A two-dimensional crystal of WMoSeS$_2$Te (+1.6% uniaxial strain along a shortest lattice vector, other dimensions held) was studied in PBE (remark: doubtful), where its ionization potential (IP) equals 5.7 eV.
trigonal Cu$_2$ScGaO$_4$ (P$\bar{3}$m1, trigonal) was studied in PBE+U, where its effective mass of electrons equals 0.41 m_e.
orthorhombic FePd$_2$Pt (Pmmm, orthorhombic) was studied in PET-OMat-S (machine-learned potential) (remark: without LO-TO splitting), where its highest-frequency Γ mode without LO–TO splitting equals 229 cm⁻¹.
orthorhombic Sr$_3$SnZr$_2$O$_9$ (Cmmm, orthorhombic) (at 12 GPa) was studied in PBEsol (remark: doubtful), where its harmonic mean of the directional hole effective masses equals 1.119 m_e.
Within PET-OMat-S (machine-learned potential), magnesiochromite (magnesium chromite) (-1.6% uniaxial strain along [111]) (remark: not the ground state) is found to have an elastic strain energy of 2.139 meV per atom and a longitudinal stress in uniaxial tension (+) or compression (−) of -3.907 GPa.
cubic MoSTe (F$\bar{4}$3m, cubic) was studied in PW91, where its electronic density of states near the Fermi level (within about 0.4 eV) equals 0.699 states/eV per atom.
Within MACE-MPA-0 (machine-learned potential), BeCd2O3 (Imm2) is found to have a lowest q = 0 optical phonon frequency ν$_{opt}$ (minus sign if imaginary) of 69.41 cm⁻¹.
Within r²SCAN, hexagonal LaPb$_2$ (P6/mmm, hexagonal) is found to have an electronic density of states near the Fermi level (within about 0.2 eV) of 0.633 states/eV per atom.